Simulation summary

gaseous Mo(PMe3)2, name: bis(trimethylphosphine)molybdenum by r2SCAN-D4//ωB97X-D3(BJ) -> electronic energy difference (triplet minus quintet) 0.03 eV
gaseous WCl2Br⁻, quintet, anion of: bromodichlorotungsten by r2SCAN-D4//ωB97X-D3(BJ) (remark: the triplet is spin-contaminated, so the true gap may differ much) -> electronic energy difference (triplet minus quintet) 0.46 eV